{"compound": "trigonal ordered ZnS₀.₅Se₀.₅", "space_group": "P3m1", "system": "+2% uniaxial strain along [11-20], other dimensions held", "method": "PBE", "energy relative to the unstrained structure [meV atom⁻¹]": 2.557, "uniaxial stress (tension positive) [GPa]": 1.992}